{"formula": "Ba3O5Sc2Te", "sg": "P4/mmm", "xc": "r²SCAN", "magnetization M [μ_B/atom]": 0.00}
{"formula": "Ge3Ti5", "sg": "P63/mcm", "xc": "r²SCAN", "magnetization M [μ_B/atom]": 0.00}
{"formula": "AlCl7Sn2", "sg": "P31m", "xc": "rev-vdW-DF2", "magnetization M [μ_B/atom]": 0.00}
{"formula": "Al3CaGe", "sg": "I4mm", "xc": "r²SCAN", "magnetization M [μ_B/atom]": 0.00}
{"formula": "Pt3Ta", "sg": "P21/m", "xc": "r2SCAN+rVV10", "magnetization M [μ_B/atom]": 0.00}
{"formula": "NaTiO(PO4)", "sg": "Cc", "xc": "PBE0", "magnetization M [μ_B/atom]": 0.00}
{"formula": "Al2Ga3O12Sc3", "sg": "Ia-3d", "xc": "GGA-PBEsol", "magnetization M [μ_B/atom]": 0.00}
{"formula": "RuSn2", "sg": "I4/mcm", "xc": "r2SCAN+rVV10", "magnetization M [μ_B/atom]": 0.00}
{"formula": "PdBr2 (palladium(II) bromide)", "sg": "Pnnm", "xc": "HSE06+D3", "magnetization M [μ_B/atom]": 0.00}
{"formula": "O2SrTl2", "sg": "P-3m1", "xc": "HSE06", "magnetization M [μ_B/atom]": 0.00}
{"formula": "Ca3YbS4", "sg": "Pm-3m", "xc": "r²SCAN", "magnetization M [μ_B/atom]": 0.00}
{"formula": "SrNi2Sb2", "sg": "I4/mmm", "xc": "r2SCAN+rVV10", "magnetization M [μ_B/atom]": 0.00}
{"formula": "ordered SnSe0.5S0.5", "sg": "Pmc21", "xc": "HSE06", "magnetization M [μ_B/atom]": 0.00}
{"formula": "BLaMoO6", "sg": "P21", "xc": "HSE06", "magnetization M [μ_B/atom]": 0.00}
{"formula": "Li2Zr2NbN4", "sg": "R-3m", "xc": "r²SCAN", "magnetization M [μ_B/atom]": 0.00}
{"formula": "C2MoPr", "sg": "Pnma", "xc": "r²SCAN", "remark": "4f moments left out", "magnetization M [μ_B/atom]": 0.00}
{"formula": "Be4C3Si", "sg": "R-3m", "xc": "r²SCAN", "magnetization M [μ_B/atom]": 0.00}
{"formula": "CsF7Sb2", "sg": "C2", "xc": "PBE0", "magnetization M [μ_B/atom]": 0.00}
{"formula": "NaCo2As2", "sg": "I4/mmm", "xc": "r²SCAN", "magnetization M [μ_B/atom]": 0.00}
{"formula": "Hg2O8Te2W", "sg": "C2/c", "xc": "HSE06", "magnetization M [μ_B/atom]": 0.00}
{"formula": "Li2Se9Sn7Tl2", "sg": "Imm2", "xc": "r2SCAN+rVV10", "magnetization M [μ_B/atom]": 0.00}
{"formula": "CdHgLaLu", "sg": "F-43m", "xc": "r²SCAN", "magnetization M [μ_B/atom]": 0.00}
{"formula": "Th3N4 (thorium(IV) nitride)", "sg": "R-3m", "xc": "HSE06", "magnetization M [μ_B/atom]": 0.00}
{"formula": "GeLiO4Rh", "sg": "Imma", "xc": "r²SCAN", "magnetization M [μ_B/atom]": 0.00}